Crystal, Theory, Remark, Minimum bond length from adsorbed-species carbon to surface scandium [Å], Minimum bond length from adsorbed-species oxygen to surface scandium [Å], Minimum bond length from adsorbed-species hydrogen to surface scandium [Å], Minimum Si(ads)-Si(surf) bond distance [Å], Minimum bond length from adsorbed-species silicon to surface scandium [Å], d_max(C-C) within the adsorbate [Å]
SiH3OC(CH3)(CHC(CH3)(O)) adsorbed on Sc/Si-terminated ScSi(010) (axes c < a < b), rev-vdW-DF2, "the program warned about an electronic state; a lower, chelated state may have been missed", 2.42, 2.01, 1.98, 2.74, 2.78, 1.52